First-principles data

With PBEsol, we obtain for Ga2Al2N3As [P3m1] (lattice parameters set to Ga2Al2N3P values) a D(E) averaged from about 0.2 eV below to about 0.2 eV above EF of 0.133 states/eV per atom.

With LDA, we obtain for Sc4Te3 [R-3m] a D(E) averaged from about 0.2 eV below to about 0.2 eV above EF of 0.716 states/eV per atom.

Calculations on ordered ReSe0.5Te1.5 [P3m1] with LAK yield a D(E) averaged from about 0.2 eV below to about 0.2 eV above EF of 0.340 states/eV per atom, a DOS spin polarization near EF of 95.58 % and a max. atomic spin moment ms of 1.253 Bohr magnetons.

Calculations on triiron aluminide (Fe3Al) [Fm-3m] with AM05 yield a D(E) averaged from about 0.2 eV below to about 0.2 eV above EF of 0.850 states/eV per atom, an average vF of 2.512 10⁵ m/s, a DOS spin polarization near EF of -41.35 % and a max. atomic spin moment ms of 2.327 Bohr magnetons. In the lab, Fe3Al (Fm-3m) shows an ordered moment of 1.46 μB (D03, for Fe, 298 K, A site, neutron diffraction).

Calculations on erbium monosulfide (ErS) [Fm-3m] with WC (remark: not the ground state) yield a D(E) averaged from about 0.2 eV below to about 0.2 eV above EF of 7.504 states/eV per atom, an average vF of 0.313 10⁵ m/s, a DOS spin polarization near EF of -97.54 % and a max. atomic spin moment ms of 2.304 Bohr magnetons.

Calculations on PbSi2Ge3 [P3m1] (ε_biax = +0.75% in the (0001) plane) with PBE yield a D(E) averaged from about 0.2 eV below to about 0.2 eV above EF of 0.136 states/eV per atom, an energy difference ΔE with respect to the unstrained lattice of 1.070 meV/atom and a ⟨σ∥⟩ (tension positive) of 0.840 GPa.

Calculations on GeSi4C [P3m1] (ε_biax = -1% in the (0001) plane) with PBEsol yield a D(E) averaged from about 0.2 eV below to about 0.2 eV above EF of 0.159 states/eV per atom, an energy difference ΔE with respect to the unstrained lattice of 2.077 meV/atom and a ⟨σ∥⟩ (tension positive) of -1.829 GPa.

Calculations on Mo2Ti3N5 [I4/mmm] with r²SCAN yield a D(E) averaged from about 0.2 eV below to about 0.2 eV above EF of 0.502 states/eV per atom.

With LDA, we obtain for TiHfCN [R3m] (applied [1-100]–[0001] shear of +2.25%) a D(E) averaged from about 0.2 eV below to about 0.2 eV above EF of 0.300 states/eV per atom and an average vF of 6.588 10⁵ m/s.

Calculations on Ir2Cu [P4/mmm] with LDA yield a D(E) averaged from about 0.2 eV below to about 0.2 eV above EF of 1.380 states/eV per atom.

Calculations on CoFe [Cmmm] with LDA yield a D(E) averaged from about 0.2 eV below to about 0.2 eV above EF of 0.963 states/eV per atom, an average vF of 3.417 10⁵ m/s, a DOS spin polarization near EF of -64.30 % and a max. atomic spin moment ms of 2.543 Bohr magnetons. Measurements on CoFe (Pm-3m) find an ordered moment of 2.9 μB (for Fe).

With LDA, we obtain for BaPd2Sb2 [P4/mmm] a D(E) averaged from about 0.2 eV below to about 0.2 eV above EF of 0.404 states/eV per atom.

With r²SCAN+D3(BJ), we obtain for ZrSnTe4 [P-3m1] a D(E) averaged from about 0.2 eV below to about 0.2 eV above EF of 0.243 states/eV per atom.

With LDA, we obtain for AuAgPdSn [P3m1] a D(E) averaged from about 0.2 eV below to about 0.2 eV above EF of 0.425 states/eV per atom and an average vF of 7.772 10⁵ m/s.

With PBE, we obtain for Au2As2S3TeSe2 [Cm] a D(E) averaged from about 0.2 eV below to about 0.2 eV above EF of 0.372 states/eV per atom.

Calculations on Sc2CO [P-6m2] with PBE yield a D(E) averaged from about 0.2 eV below to about 0.2 eV above EF of 0.062 states/eV per atom.